At the AMSET without the carriers' screening of phonons (r2SCAN's bands fitted to HSE06's, with spin-orbit coupling) level, AlZnSbTe (space group No. 160) shows a Seebeck coefficient calculated with AMSET at 900 K and an electron concentration of 10¹⁹ cm⁻³ of -399 μV K⁻¹ and a 1/τ_POP (electrons, pure crystal, 900 K) of 62.0 per ps.

According to AMSET, without screening, in r2SCAN with spin-orbit coupling, Mg2SnGeP4 (space group I-4) (temperature: 900, carriers: electrons, doping: 19) has a Seebeck coefficient calculated with AMSET at 900 K and an electron concentration of 10¹⁹ cm⁻³ of -503 μV K⁻¹.

According to AMSET without the carriers' screening of phonons (r2SCAN's bands fitted to HSE06's, with spin-orbit coupling), Mg4TeSe3 (space group Pmn21) (temperature: 900, bands: hse06, carriers: electrons, doping: 19) has a Seebeck coefficient calculated with AMSET at 900 K and an electron concentration of 10¹⁹ cm⁻³ of -242 μV K⁻¹, a (S²σ)_max (n-type, T = 900 K, AMSET) of 3.8 μW/(cm K²), an AMSET power factor at 900 K and optimal electron doping along the most favourable axis of 3.9 μW/(cm K²), a best-to-worst-axis S²σ ratio at 900 K from AMSET, at the electron concentration that maximizes the best-axis S²σ of 1.1 and a ZT at optimal n-type doping (T = 900 K, assumed κL) of 0.27.